Simulation summary

DFT-PBEsol run on MgZnGe (P63/mmc) (remark: doubtful) finished: density of states within about 0.2 eV of the Fermi level = 0.251 states/eV per atom
DFT-HSE06 run on FeTi2Si2 (C2/m) finished: density of states within about 0.2 eV of the Fermi level = 0.259 states/eV per atom
DFT-r2SCAN run on VWGe4 (No. 12), (100) plane strained biaxially by -2.4% finished: density of states within about 0.2 eV of the Fermi level = 0.340 states/eV per atom, energy relative to the unstrained cell = 21.50 meV/atom, mean in-plane stress, positive in tension = -9.833 GPa
HISS run on HfPdCu (I4mm), -1% biaxial strain in the (110) plane finished: density of states within about 0.2 eV of the Fermi level = 0.260 states/eV per atom, mean Fermi velocity = 7.040 10⁵ m/s, energy relative to the unstrained cell = 3.763 meV/atom, mean in-plane stress, positive in tension = -3.877 GPa